{"formula": "CrTaS4", "sg": "P-6m2, #187", "case": "neutral chromium antisite on the tantalum site (Cr_{Ta}), simulation box of 24 atoms", "xc": "rev-vdW-DF2", "density of states within about 0.4 eV of the Fermi level [states/eV per atom]": 0.404, "spin polarisation near the Fermi level [%]": -13.89, "net spin moment of the cell [μB]": 0.890, "largest spin moment on one atom [μB]": 0.937}